DFT results

A sheet of In2SiS2Se in P-1 (2 layers) was studied in r2SCAN+rVV10, where its mean nearest-neighbour distance equals 2.392 angstrom, its out-of-plane distance between the outermost atoms equals 10.19 angstrom and its average interlayer distance d equals 5.915 angstrom. The (110) face of double perovskite Ba2CaTeO6 (11.8 Å thick film) was studied in DFT-HSE06, where its mean nearest-neighbour distance equals 2.114 angstrom, its extent of the slab's atomic coordinates along the surface normal equals 11.20 angstrom and its shortest interatomic contact equals 1.864 angstrom. The (0001) surface of Nb2W5 in R-3m (19.3 Å film) was studied in DFT-r2SCAN, where its mean nearest-neighbour distance equals 2.687 angstrom, its extent of the slab's atomic coordinates along the surface normal equals 18.00 angstrom and its shortest interatomic contact equals 2.514 angstrom. The (010) face of Ca1 Pb2 Te3 in Immm, no. 71 (9.6 Å thick film) was studied in DFT-HSE06, where its mean nearest-neighbour distance equals 3.145 angstrom, its extent of the slab's atomic coordinates along the surface normal equals 6.533 angstrom and its shortest interatomic contact equals 3.092 angstrom. Within DFT-r2SCAN, the (001) face of Mn1 Ta2 in I4/mmm, no. 139 (14.5 Å thick film) is found to have a mean nearest-neighbour distance of 2.631 angstrom, an extent of the slab's atomic coordinates along the surface normal of 12.63 angstrom and a shortest interatomic contact of 2.595 angstrom. Within DFT-r2SCAN, the (101) face of Cu2 Ga1 Hf2 in P4/mbm, no. 127 (13.2 Å thick film) is found to have a mean nearest-neighbour distance of 2.523 angstrom, an extent of the slab's atomic coordinates along the surface normal of 12.31 angstrom and a shortest interatomic contact of 2.355 angstrom. Within DFT-HSE06, the (100) face of As1 Cd4 I1 Se2 in I-42m, no. 121 (9.3 Å thick film) is found to have a mean nearest-neighbour distance of 2.582 angstrom, an extent of the slab's atomic coordinates along the surface normal of 7.287 angstrom and a shortest interatomic contact of 2.458 angstrom. Within DFT-PBEsol, the (110) surface of In2Te in C2/m (8.2 Å film) is found to have a mean nearest-neighbour distance of 2.925 angstrom, an extent of the slab's atomic coordinates along the surface normal of 8.104 angstrom and a shortest interatomic contact of 2.861 angstrom. Within DFT-r2SCAN, the (001) face of Ru12 W1 in Im-3, no. 204 (3.6 Å thick film) is found to have a mean nearest-neighbour distance of 2.384 angstrom, an extent of the slab's atomic coordinates along the surface normal of 2.348 angstrom and a shortest interatomic contact of 2.342 angstrom. Within DFT-r2SCAN, the (001) face of Ag2 Au5 In3 in C2/c, no. 15 (7.7 Å thick film) is found to have a mean nearest-neighbour distance of 2.771 angstrom, an extent of the slab's atomic coordinates along the surface normal of 6.412 angstrom and a shortest interatomic contact of 2.682 angstrom. The (100) surface of Pt3In in I4/mmm (6.1 Å film) was studied in DFT-r2SCAN, where its mean nearest-neighbour distance equals 2.757 angstrom, its extent of the slab's atomic coordinates along the surface normal equals 4.354 angstrom and its shortest interatomic contact equals 2.698 angstrom. The (11-20) face of As1 O6 Pt1 Tl1 in P312, no. 149 (7.6 Å thick film) was studied in DFT-HSE06, where its mean nearest-neighbour distance equals 1.867 angstrom, its extent of the slab's atomic coordinates along the surface normal equals 6.917 angstrom and its shortest interatomic contact equals 1.708 angstrom. Within DFT-r2SCAN, the (001) face of Co1 Mo1 Ni2 in Cmcm, no. 63 (4.1 Å thick film) is found to have a mean nearest-neighbour distance of 2.352 angstrom, an extent of the slab's atomic coordinates along the surface normal of 2.132 angstrom and a shortest interatomic contact of 2.287 angstrom. The (100) face of Cu2 Fe1 Pt1 in I-4m2, no. 119 (3.7 Å thick film) was studied in DFT-r2SCAN, where its mean nearest-neighbour distance equals 2.534 angstrom, its extent of the slab's atomic coordinates along the surface normal equals 1.995 angstrom and its shortest interatomic contact equals 2.526 angstrom. The (11-20) face of B2 W1 in R-3m, no. 166 (7.5 Å thick film) was studied in DFT-r2SCAN, where its mean nearest-neighbour distance equals 1.899 angstrom, its extent of the slab's atomic coordinates along the surface normal equals 6.187 angstrom and its shortest interatomic contact equals 1.664 angstrom. Within DFT-r2SCAN, the (10-11) surface of LaY4Al2 in R-3m (13.5 Å film) is found to have a mean nearest-neighbour distance of 3.130 angstrom, an extent of the slab's atomic coordinates along the surface normal of 11.78 angstrom and a shortest interatomic contact of 3.013 angstrom.